TiVO4 [C2221] was studied in HSE06, where its net spin moment equals 0.17 μB per atom.
Within PET-MAD-S 1.6+D3(BJ) (machine-learned potential), Mg4Zn2S4TeSe [Cm, no. 8] is found to have an enthalpy of formation of -1.34 eV atom⁻¹.
Zn incorporated on the Li sublattice (Zn_Li) in LiCuAl2Se4 [I-4, no. 82] (1 in every 8 substituted) was studied in r2SCAN, where its cell parameter a equals 5.684 Å, its cell length c equals 11.02 Å, its avg. dopant–NN distance (4 neighbors) equals 2.474 Å and its relative change in mean atomic volume equals -0.022 %.
a (110)-oriented AgAt surface [F-43m, no. 216] (14.1 Å thick) was studied in PBEsol (remark: doubtful: the cells may differ in a second way, such as a distortion that only some of them made, so their differences needn't come from the stated change), where its valence band maximum below the vacuum level equals 5.36 eV.
Zr4IrPtNi2Ge8 [Cm, no. 8] was studied in PBEsol, where its density equals 8.891 g/cm3, its nearest-neighbor distance averaged over all atoms equals 2.500 Å, its cell parameter a equals 11.32 Å, its lattice parameter b equals 7.561 Å, its cell length c equals 8.487 Å and its conventional unit cell angle β equals 131.8 °.
a (110)-oriented Co3Pt5 surface [P4/mmm, no. 123] (3.8 Å thick) was studied in HSE06 (remark: doubtful: it includes the strain energy of another functional's geometry), where its γ_surf equals 2.14 J m⁻².
Within r2SCAN, CaCu8As4 [I4/m, no. 87] is found to have an enthalpy of formation of -0.21 eV atom⁻¹.
a (11-20)-oriented ordered Hf0.5Zr0.5B2 surface [P6/mmm, no. 191] (4.7 Å thick) was studied in optB88-vdW, where its computed E_g equals 0.00 eV.
A sheet of Mo2Te2SeS was studied in sX-LDA, where its computed E_g equals 1.53 eV.
a (001)-oriented Zr5Se4 surface [I4/m, no. 87] (3.6 Å thick) was studied in PBEsol, where its γ_surf equals 1.36 J m⁻².
a (100)-oriented RbHS surface [Cmcm, no. 63] (12.2 Å thick) was studied in MS1, where its electron affinity χ equals 0.89 eV.
Cd incorporated on the Mn sublattice (Cd_Mn) in Cs2MnF5 [P4/mmm, no. 123] (1 in every 4 substituted) was studied in MS1 (remark: not the ground state), where its total magnetization of the cell equals 11 Bohr magnetons and its largest atomic spin magnetic moment equals 3.551 Bohr magnetons.
Ni3RhAg2Cu6 [I4mm, no. 107] was studied in SevenNet-0 (machine-learned potential), where its volume per atom equals 12.8 Å^3/atom.
Within WC, Y incorporated on the In sublattice (Y_In) (6-fold site) in Ni2In3 [P-3m1, no. 164] (11.1% Y doping) is found to have a DOS within ~0.4 eV of E_F of 0.374 states/eV per atom.
Al5N4As [Cm] was studied in HSE06, where its DOS within ~0.4 eV of E_F equals 0.083 states/eV per atom.
Pt incorporated on the Al sublattice (Pt_Al) in AgAlS2 [P3m1, no. 156] (1 in every 9 substituted) was studied in PBEsol (remark: doubtful: the moment doesn't fit the electron count, so bands are partly filled on this k-mesh), where its total magnetization of the cell equals 0.768 Bohr magnetons and its largest atomic spin magnetic moment equals 0.250 Bohr magnetons.